| crystal | case | method | I-Si-I angle [degrees] |
|---|---|---|---|
| gaseous SiHClI2⁻ | doublet, anion of: chlorodiiodosilane | ωB97X-D3(BJ) | 152 |
| gaseous SiClBrI2 | name: bromochlorodiiodosilane | ωB97X-D3(BJ) | 110 |